Relaxed structures from a DFT study of Li on Ga's site at the perfect basal screw dislocation in GaN (P63mc)

They can include metastable forms and reference structures, such as a clean host or a free molecule. Learned potentials proposed many of the starting structures, and made any amorphous part.

The defect in the dipole's cell (Ga287LiN288, charge +2, net moment 1.9 μB), relaxed in r2SCAN:
576
Lattice="16.6421 -15.5336 1.5917 16.5744 15.5336 -1.592 0 0 12.7345" pbc="T T T"
N 23.266 7.427 -0.696
Ga 10.364 8.082 -0.629
N 12.204 7.449 -0.477
Ga 21.434 8.082 -0.519
N 21.435 10.038 -0.499
Ga 12.207 10.67 -0.491
N 21.424 4.86 -0.396
Ga 12.219 5.499 -0.416
N 17.735 7.456 -0.408
Ga 15.897 8.091 -0.4
N 15.896 10.041 -0.406
Ga 17.737 10.678 -0.401
N 15.903 4.863 -0.31
Ga 17.74 5.508 -0.317
N 17.73 12.63 -0.328
Ga 15.893 13.265 -0.306
N 12.204 2.26 -0.18
Ga 21.373 2.905 -0.175
N 17.723 2.272 -0.121
Ga 15.893 2.915 -0.137
N 15.927 -0.318 0.146
Ga 17.757 0.326 0.129
N 21.411 -0.361 0.242
Ga 12.238 0.314 0.186
N 3.861 2.272 0.203
Ga 29.729 2.918 0.169
N 17.77 -2.905 0.333
Ga 15.93 -2.27 0.306
N 25.974 2.255 0.307
N 12.245 -2.917 0.392
Ga 21.446 -2.291 0.439
N 10.427 -0.325 0.379
Ga 23.212 0.326 0.373
Ga 10.41 -2.273 0.534
N 10.403 -5.501 0.649
N 23.294 -2.9 0.647
Ga 7.605 2.9 0.554
N 7.613 4.85 0.61
Ga 26.037 5.49 0.612
Ga 23.306 -4.854 0.666
N 27.009 -5.499 0.937
Ga 6.699 -4.856 0.932
N 9.43 7.44 0.949
Ga 24.196 8.075 0.872
N 6.689 -2.897 0.961
N 24.215 4.84 0.975
Ga 9.442 5.487 0.964
Ga 27.014 -2.265 1.055
Ga 24.173 2.892 1.058
N 20.498 7.456 1.089
Ga 13.134 8.086 1.122
N 13.134 10.035 1.104
Ga 20.504 10.674 1.108
N 28.847 -2.914 1.195
Ga 4.852 -2.275 1.17
N 27.023 -0.319 1.202
N 9.393 2.244 1.243
N 13.146 4.857 1.2
Ga 20.501 5.507 1.193
N 14.972 7.452 1.192
Ga 18.661 8.092 1.177
N 18.662 10.043 1.182
Ga 14.974 10.674 1.187
Ga 6.643 0.345 1.313
N 18.659 4.869 1.282
Ga 14.982 5.503 1.269
N 14.971 12.625 1.27
Ga 18.657 13.264 1.27
N 4.837 -0.322 1.385
N 32.531 -0.317 1.441
Ga 28.838 0.32 1.396
Ga 13.137 2.911 1.402
Ga 1.145 0.326 1.471
N 14.968 2.269 1.471
N 20.425 2.261 1.45
Ga 18.624 2.921 1.464
N 14.988 -13.263 1.704
Ga 18.679 -12.613 1.743
Ga 14.999 0.32 1.721
N 28.8 2.265 1.749
N 13.174 -0.323 1.793
N 18.668 -0.324 1.753
Ga 20.491 0.328 1.78
Ga 4.794 2.924 1.834
N 18.698 -10.663 1.906
Ga 15.012 -10.03 1.908
N 15.009 -2.908 1.913
Ga 18.686 -2.272 1.922
Ga 26.971 2.914 1.912
N 13.175 -10.673 1.967
Ga 20.534 -10.023 1.996
N 15.007 -8.08 1.988
Ga 18.692 -7.442 2.008
N 18.695 -5.492 2.005
Ga 15.008 -4.86 1.995
N 20.523 -2.915 2.033
Ga 13.17 -2.274 1.958
Ga 9.441 0.313 1.964
N 6.592 2.24 2.021
N 20.534 -8.074 2.097
Ga 13.166 -7.446 2.053
N 13.171 -5.497 2.073
Ga 20.534 -4.864 2.084
N 24.283 -0.325 2.063
N 9.463 -8.093 2.224
N 9.462 -2.907 2.166
N 26.993 4.852 2.16
Ga 6.663 5.487 2.192
Ga 24.234 -7.452 2.303
N 24.241 -5.497 2.277
Ga 9.469 -4.862 2.253
Ga 24.242 -2.264 2.251
N 7.632 -5.5 2.502
Ga 26.078 -4.861 2.518
Ga 7.637 -2.261 2.543
N 23.267 7.439 2.49
N 26.069 -2.91 2.606
N 10.388 4.848 2.596
Ga 23.269 5.485 2.577
Ga 10.365 8.079 2.555
N 12.205 7.448 2.707
Ga 21.431 8.088 2.665
N 21.434 10.042 2.685
Ga 12.209 10.666 2.692
N 3.92 -2.905 2.761
Ga 29.777 -2.272 2.811
N 7.685 -0.314 2.755
Ga 26.045 0.321 2.808
N 23.186 2.232 2.834
Ga 10.379 2.905 2.833
N 21.429 4.868 2.785
Ga 12.22 5.498 2.768
N 17.735 7.457 2.777
Ga 15.897 8.09 2.784
N 15.897 10.04 2.777
Ga 17.738 10.678 2.783
N 15.902 4.863 2.875
Ga 17.74 5.509 2.868
N 17.733 12.629 2.855
Ga 15.896 13.264 2.877
N 2.075 -0.317 3.037
N 29.779 -0.322 2.969
Ga 3.9 0.335 3.024
N 12.205 2.261 3.006
Ga 21.394 2.917 2.975
Ga 31.607 0.322 3.051
N 17.711 2.272 3.079
Ga 15.886 2.916 3.053
N 17.754 -13.26 3.31
Ga 15.922 -12.618 3.312
N 15.921 -0.319 3.334
Ga 17.748 0.326 3.319
Ga 29.744 2.916 3.348
N 21.439 -0.327 3.418
Ga 12.239 0.314 3.371
N 3.861 2.272 3.385
N 15.937 -10.669 3.485
Ga 17.773 -10.026 3.503
N 17.766 -2.905 3.522
Ga 15.927 -2.27 3.491
Ga 23.246 0.35 3.507
N 26.002 2.249 3.508
N 21.465 -10.659 3.589
Ga 12.249 -10.03 3.585
N 17.771 -8.076 3.593
Ga 15.93 -7.442 3.58
N 15.933 -5.492 3.589
Ga 17.771 -4.856 3.589
N 12.246 -2.915 3.576
Ga 21.457 -2.275 3.619
N 10.428 -0.324 3.563
N 12.239 -8.081 3.651
Ga 21.464 -7.446 3.704
N 21.469 -5.493 3.691
Ga 12.243 -4.865 3.671
Ga 10.41 -2.272 3.717
Ga 7.605 2.901 3.738
Ga 10.397 -7.449 3.8
N 10.404 -5.497 3.832
Ga 23.306 -4.854 3.849
N 23.296 -2.9 3.831
N 7.613 4.851 3.794
Ga 26.052 5.498 3.796
N 23.303 -8.093 3.874
N 27.011 -5.503 4.121
Ga 6.699 -4.853 4.115
N 6.689 -2.895 4.144
Ga 9.442 5.488 4.148
N 9.43 7.441 4.134
Ga 24.201 8.087 4.058
Ga 27.019 -2.272 4.233
Ga 24.225 2.914 4.249
N 24.227 4.859 4.163
N 20.499 7.459 4.273
Ga 13.134 8.085 4.306
N 13.135 10.033 4.289
Ga 20.503 10.677 4.292
N 28.851 -2.919 4.377
Ga 4.851 -2.275 4.353
N 27.037 -0.326 4.379
N 9.392 2.244 4.427
N 13.147 4.858 4.385
Ga 20.503 5.512 4.377
N 14.973 7.452 4.376
Ga 18.661 8.094 4.361
N 18.661 10.044 4.366
Ga 14.976 10.673 4.371
Ga 6.642 0.345 4.497
N 18.666 4.87 4.465
Ga 14.983 5.503 4.454
N 14.974 12.622 4.454
Ga 18.656 13.265 4.455
N 4.836 -0.321 4.569
N 32.536 -0.319 4.624
Ga 28.851 0.317 4.576
N 20.47 2.272 4.616
Ga 13.137 2.912 4.59
Ga 18.648 2.921 4.641
Ga 1.149 0.326 4.654
N 14.968 2.27 4.663
N 15.001 -13.264 4.888
Ga 18.68 -12.613 4.923
N 18.684 -0.317 4.934
Ga 14.999 0.321 4.91
N 28.824 2.261 4.931
N 13.174 -0.322 4.979
Ga 20.507 0.338 4.961
Ga 4.792 2.924 5.018
N 13.182 -10.673 5.15
N 18.699 -10.662 5.088
Ga 15.016 -10.028 5.091
N 15.009 -2.907 5.099
Ga 13.17 -2.273 5.143
Ga 18.691 -2.267 5.104
Ga 9.441 0.313 5.148
Ga 27.004 2.919 5.086
Ga 20.535 -10.022 5.18
N 15.009 -8.078 5.172
Ga 13.168 -7.444 5.236
Ga 18.694 -7.439 5.192
N 18.698 -5.488 5.189
Ga 15.009 -4.858 5.18
N 20.53 -2.902 5.214
N 24.292 -0.31 5.234
N 6.59 2.241 5.205
N 20.535 -8.073 5.281
N 13.172 -5.495 5.257
Ga 20.538 -4.855 5.266
N 9.463 -2.904 5.349
N 27.006 4.856 5.341
N 9.466 -8.086 5.408
Ga 9.47 -4.857 5.437
Ga 24.247 -2.256 5.426
Ga 6.662 5.488 5.375
Ga 24.234 -7.451 5.487
N 24.24 -5.495 5.461
N 7.634 -5.491 5.685
Ga 26.078 -4.862 5.699
Ga 7.637 -2.26 5.726
N 23.268 7.452 5.671
Ga 10.364 8.083 5.739
N 26.069 -2.912 5.783
N 10.387 4.849 5.78
Ga 23.275 5.502 5.763
Ga 21.431 8.093 5.849
N 3.919 -2.903 5.945
N 7.685 -0.313 5.939
N 12.204 7.45 5.891
N 21.434 10.046 5.868
Ga 12.21 10.665 5.875
Ga 29.781 -2.277 5.993
Ga 26.059 0.327 5.968
N 23.214 2.249 5.992
Ga 10.377 2.906 6.016
N 21.436 4.879 5.968
Ga 12.219 5.5 5.952
N 17.736 7.456 5.96
Ga 15.898 8.09 5.968
N 15.897 10.04 5.962
Ga 17.737 10.679 5.967
N 17.731 12.63 6.039
N 29.789 -0.328 6.149
N 15.907 4.863 6.059
Ga 17.744 5.508 6.052
Ga 15.894 13.264 6.062
N 2.074 -0.317 6.223
Ga 3.899 0.336 6.209
Ga 31.615 0.32 6.233
N 12.203 2.261 6.19
Ga 15.902 2.915 6.237
Ga 21.418 2.933 6.156
N 17.738 2.275 6.262
N 17.763 -13.261 6.492
Ga 15.935 -12.616 6.492
N 15.933 -0.316 6.518
Ga 17.764 0.329 6.505
Ga 29.776 2.918 6.518
N 21.452 -0.314 6.599
Ga 12.238 0.315 6.556
N 3.861 2.273 6.57
N 15.941 -10.668 6.668
Ga 17.776 -10.024 6.686
N 17.773 -2.899 6.707
Ga 15.932 -2.267 6.676
N 10.427 -0.323 6.748
Ga 23.257 0.362 6.68
N 26.026 2.254 6.674
N 21.464 -10.659 6.772
Ga 12.26 -10.026 6.767
N 12.243 -8.078 6.835
N 17.773 -8.074 6.776
Ga 15.933 -7.44 6.764
N 15.936 -5.489 6.773
Ga 17.774 -4.852 6.773
N 12.246 -2.914 6.76
Ga 21.463 -2.264 6.802
Ga 21.465 -7.44 6.888
N 21.471 -5.484 6.874
Ga 12.244 -4.864 6.855
Ga 10.411 -2.271 6.902
Ga 7.604 2.901 6.921
Ga 10.401 -7.445 6.985
N 10.405 -5.494 7.015
Ga 23.309 -4.846 7.032
N 23.302 -2.886 7.012
N 7.613 4.851 6.977
Ga 26.061 5.502 6.976
N 23.302 -8.091 7.058
Ga 24.202 8.091 7.242
N 27.009 -5.497 7.307
Ga 6.699 -4.849 7.3
N 6.689 -2.892 7.328
N 24.235 4.876 7.334
Ga 9.441 5.489 7.332
N 9.429 7.442 7.317
Ga 27.022 -2.282 7.406
Ga 24.266 2.943 7.418
Ga 4.851 -2.273 7.537
N 27.045 -0.339 7.539
N 20.498 7.462 7.455
Ga 13.134 8.086 7.49
Ga 18.661 8.095 7.544
N 13.134 10.035 7.475
N 18.661 10.045 7.55
Ga 20.502 10.679 7.477
N 28.853 -2.921 7.56
N 9.391 2.245 7.611
N 13.147 4.859 7.567
N 18.671 4.87 7.649
Ga 14.983 5.503 7.636
Ga 20.507 5.516 7.562
N 14.973 7.452 7.56
Ga 14.974 10.674 7.555
N 14.969 12.624 7.639
Ga 18.656 13.265 7.639
Ga 6.642 0.345 7.681
N 4.835 -0.32 7.753
N 32.532 -0.319 7.813
Ga 1.147 0.326 7.84
Ga 28.863 0.308 7.752
N 14.97 2.27 7.84
N 20.512 2.283 7.807
Ga 13.139 2.913 7.771
Ga 18.671 2.923 7.83
N 15.023 -13.266 8.068
Ga 18.68 -12.613 8.11
N 18.705 -0.309 8.12
Ga 15.002 0.322 8.091
N 28.874 2.252 8.094
N 13.176 -0.321 8.161
Ga 20.535 0.347 8.156
Ga 4.792 2.924 8.202
Ga 27.075 2.905 8.216
N 13.188 -10.672 8.333
N 18.699 -10.662 8.272
Ga 15.022 -10.027 8.276
N 15.01 -2.906 8.281
Ga 13.171 -2.273 8.326
Ga 18.698 -2.261 8.29
Ga 9.44 0.313 8.332
Ga 20.534 -10.022 8.363
N 15.012 -8.077 8.355
Ga 13.17 -7.444 8.42
Ga 18.696 -7.436 8.375
N 13.173 -5.495 8.441
N 18.703 -5.484 8.372
Ga 15.01 -4.857 8.363
N 20.54 -2.888 8.401
N 24.271 -0.279 8.436
N 6.59 2.241 8.389
N 20.535 -8.073 8.463
Ga 20.542 -4.846 8.452
N 9.463 -2.903 8.533
N 27.007 4.837 8.519
N 9.469 -8.083 8.589
N 24.241 -5.491 8.644
Ga 9.472 -4.856 8.621
Ga 24.232 -2.244 8.616
Ga 6.662 5.488 8.559
Ga 24.234 -7.448 8.67
N 23.264 7.459 8.846
N 7.635 -5.487 8.868
Ga 26.075 -4.852 8.884
Ga 7.637 -2.26 8.911
Ga 10.363 8.085 8.921
N 26.064 -2.893 8.967
N 10.387 4.849 8.963
Ga 23.284 5.498 8.954
Ga 21.431 8.094 9.031
N 3.919 -2.901 9.129
N 7.684 -0.313 9.123
Ga 26.059 0.272 9.111
N 23.305 2.288 9.14
Ga 12.219 5.5 9.135
N 12.203 7.45 9.075
N 17.736 7.457 9.143
N 15.896 10.041 9.146
N 21.432 10.047 9.052
Ga 12.206 10.67 9.059
Ga 29.775 -2.274 9.18
Ga 10.378 2.906 9.199
N 15.906 4.864 9.241
N 21.436 4.885 9.151
Ga 17.744 5.509 9.233
Ga 15.898 8.091 9.151
Ga 17.737 10.679 9.151
N 17.73 12.63 9.223
Ga 15.893 13.265 9.246
N 29.775 -0.325 9.343
N 2.074 -0.317 9.408
Ga 3.899 0.336 9.393
Ga 31.605 0.32 9.421
N 12.204 2.261 9.371
N 17.73 2.275 9.432
Ga 15.899 2.916 9.415
Ga 21.457 2.951 9.36
N 17.76 -13.261 9.68
Ga 15.93 -12.619 9.684
N 15.933 -0.316 9.698
Ga 12.238 0.315 9.738
Ga 17.763 0.33 9.683
Ga 29.751 2.914 9.723
N 21.498 -0.282 9.794
N 26.178 2.153 9.782
N 3.861 2.273 9.754
N 15.94 -10.67 9.855
Ga 17.775 -10.025 9.87
Ga 15.933 -7.441 9.948
N 12.246 -2.915 9.943
N 17.771 -2.9 9.885
Ga 15.932 -2.268 9.858
N 10.427 -0.323 9.931
N 21.464 -10.659 9.956
Ga 12.26 -10.03 9.952
N 12.243 -8.082 10.018
N 17.773 -8.075 9.958
N 15.936 -5.49 9.956
Ga 12.244 -4.865 10.039
Ga 17.774 -4.852 9.955
Ga 21.474 -2.248 9.991
Ga 23.323 0.403 9.969
Ga 21.465 -7.444 10.07
N 21.473 -5.49 10.054
Ga 10.411 -2.272 10.086
Ga 7.604 2.901 10.105
Ga 26.022 5.47 10.15
N 23.303 -8.091 10.24
Ga 10.4 -7.449 10.171
N 10.405 -5.496 10.2
Ga 23.308 -4.848 10.216
N 23.303 -2.89 10.198
N 7.613 4.851 10.16
Ga 24.2 8.071 10.425
N 27.007 -5.494 10.488
Ga 6.699 -4.854 10.485
N 6.689 -2.895 10.513
N 24.216 4.872 10.49
Ga 9.442 5.489 10.515
N 9.43 7.442 10.5
Ga 27.01 -2.267 10.601
N 20.498 7.458 10.639
N 28.842 -2.912 10.746
Ga 4.852 -2.275 10.722
N 27.014 -0.307 10.749
Ga 20.503 5.509 10.749
N 14.972 7.453 10.743
Ga 13.133 8.087 10.673
Ga 18.661 8.093 10.728
N 13.132 10.037 10.656
N 18.661 10.044 10.734
Ga 14.973 10.675 10.738
Ga 20.503 10.676 10.661
N 9.392 2.244 10.793
N 13.146 4.858 10.75
N 18.664 4.871 10.832
Ga 14.982 5.503 10.819
N 14.966 12.626 10.822
Ga 18.656 13.265 10.823
N 4.836 -0.322 10.937
Ga 6.642 0.345 10.865
Ga 28.836 0.32 10.945
Li 24.191 2.873 10.921
N 32.53 -0.319 10.997
Ga 1.145 0.326 11.024
N 14.969 2.269 11.019
N 20.479 2.277 10.964
Ga 13.138 2.912 10.953
Ga 18.656 2.923 11.001
N 15.005 -13.266 11.262
Ga 18.679 -12.614 11.295
N 13.175 -0.322 11.344
N 18.693 -0.315 11.297
Ga 15.001 0.321 11.271
Ga 20.521 0.342 11.333
N 28.781 2.267 11.291
Ga 4.793 2.923 11.386
N 13.182 -10.676 11.521
N 18.698 -10.663 11.457
Ga 15.017 -10.03 11.461
Ga 20.534 -10.023 11.547
N 15.01 -8.08 11.538
Ga 15.009 -4.859 11.546
N 15.009 -2.908 11.463
Ga 13.17 -2.274 11.51
Ga 18.695 -2.266 11.47
Ga 9.44 0.313 11.515
Ga 26.951 2.94 11.479
N 20.535 -8.074 11.646
Ga 13.168 -7.446 11.604
Ga 18.694 -7.44 11.559
N 13.172 -5.497 11.624
N 18.698 -5.49 11.554
Ga 20.538 -4.858 11.628
N 20.532 -2.907 11.567
N 24.28 -0.309 11.636
N 6.591 2.24 11.572
N 9.462 -2.907 11.717
N 26.989 4.859 11.709
Ga 6.662 5.487 11.742
N 9.468 -8.096 11.769
N 24.241 -5.493 11.827
Ga 9.469 -4.862 11.805
Ga 24.24 -2.257 11.805
Ga 24.234 -7.45 11.853
N 7.634 -5.499 12.054
Ga 26.077 -4.856 12.07
Ga 7.637 -2.262 12.094
N 10.388 4.848 12.146
Ga 23.274 5.449 12.098
N 26.068 -2.901 12.157
N 3.919 -2.904 12.313
N 7.685 -0.314 12.307
Ga 29.772 -2.269 12.363
Ga 26.03 0.334 12.366
Ga 10.378 2.905 12.382
N 29.77 -0.318 12.521
N 23.082 2.138 12.493
N 2.074 -0.317 12.59
Ga 3.899 0.335 12.577
Ga 31.601 0.322 12.603
N 17.756 -13.261 12.864
Ga 15.926 -12.618 12.869
N 15.938 -10.669 13.039
N 21.464 -10.659 13.14
Ga 12.248 -10.03 13.133
Ga 17.774 -10.026 13.054
N 17.771 -8.077 13.142
Ga 15.93 -7.443 13.132
N 15.934 -5.492 13.139
Ga 17.772 -4.857 13.138
N 12.24 -8.082 13.201
N 21.468 -5.492 13.238
Ga 12.242 -4.868 13.222
Ga 10.395 -7.456 13.35
Ga 21.463 -7.445 13.254
N 23.302 -8.092 13.424
